First-principles data

1. YAu3 [Pmmn]: GGA-PBEsol B_0 124 GPa
2. LaYO2Te [I4mm]: HSE B_0 78 GPa